Computed values

Ca4Bi2O(001)/ZnP2(001) heterojunction | r2SCAN+rVV10 with HSE06 band edges | valence band step from ZnP2 to Ca4Bi2O 1.83 eV | conduction band step from ZnP2 to Ca4Bi2O 0.63 eV